α-Bi, under biaxial strain of -0.8% in the (11-20) plane | DFT (r2SCAN) | a-axis length 4.514 Å | unit cell dimension c 12.27 Å | ρ_calc 9.554 g/cm3 | average nearest-neighbor distance 3.067 Å | minimum distance from Bi to its nearest neighbors 3.067 Å | longest Bi–X distance (X = first-shell neighbor) 3.617 Å; vs measured: unstrained Bi (A7, R-3m): density = 9.8 g/cm³ (293 K); unstrained Bi (hexagonal axes, R-3m): a = 4.546, c = 11.862 Å (298 K, asymmetric X-ray film method)
monoclinic Ga2AsSb (space group Cm, monoclinic), -3% [100] uniaxial strain | DFT (r2SCAN) | a-axis length 13.40 Å | cell parameter along the b axis 4.190 Å | unit cell dimension c 7.281 Å | ρ_calc 5.537 g/cm3 | average nearest-neighbor distance 2.483 Å | minimum distance from Sb to its nearest neighbors 2.597 Å
rhombohedral Ba4N2HI (space group R-3m, rhombohedral), +0.75% [0001] uniaxial strain | DFT (r2SCAN) | a-axis length 4.109 Å | unit cell dimension c 45.99 Å | ρ_calc 5.224 g/cm3 | average nearest-neighbor distance 2.934 Å | minimum distance from I to its nearest neighbors 3.650 Å | longest I–X distance (X = first-shell neighbor) 3.650 Å
hcp Al, +1.6% [0001] uniaxial strain | DFT (r2SCAN) | a-axis length 2.810 Å | unit cell dimension c 4.714 Å | ρ_calc 2.779 g/cm3 | average nearest-neighbor distance 2.810 Å | minimum distance from Al to its nearest neighbors 2.810 Å | longest Al–X distance (X = first-shell neighbor) 2.861 Å; vs measured: unstrained Al (Fm-3m): density = 2.7 g/cm³ (cast)